First-principles data

According to HSE06, ZnS (P63/mmc) has a calculated bandgap energy of 1.48 eV. As measured, ZnS (β (cubic)) has a band gap of 3.6 eV (direct).